First-principles data

monoclinic HfO₂ (space group P2₁/c, #14), C in an interstitial position (Cᵢ), spin-polarized, total moment 0 μB at charge state 0 and 1 μB at charge state -1, not the lowest-energy structure but a metastable one at charge state -1 by hybrid DFT (HSE06) (remark: one charge is never the lowest (negative U); such values missed their lab check) => reorganization energy in charge state 0, from the optimized geometry of charge state -1 1.93 eV, dimensionless Huang–Rhys coupling constant S for the defect relaxing in charge state 0 from its charge -1 geometry 60, ħω_eff, charge state q = 0, along the 0/-1 configuration coordinate 29 meV, ħω_eff, charge state q = -1, along the 0/-1 configuration coordinate 27 meV